intermetallic LaAgAu in P-6m2
functional: r2SCAN meta-GGA
CIELAB lightness: 80
CIELAB a*: 1
b* value: 4
chroma in the CIE L*a*b* colour space: 4